Simulation summary

AM05 run on NiAs-type ScTe, +3% biaxial strain in the (0001) plane, other dimensions held (remark: doubtful) finished: mean Fermi velocity = 3.275 10⁵ m/s
SevenNet-l3i5 (machine-learned potential) run on W₃MoIr₂Cu₂ (Pm) finished: bulk modulus = 269 GPa
LDA run on CSi₃O₈ (R3m) (remark: doubtful: it includes the strain energy of another functional's geometry) finished: formation energy = -2.36 eV per atom
PBEsol run on Ga₃NPAs (P3m1) finished: elastic Debye temperature = 374.7 K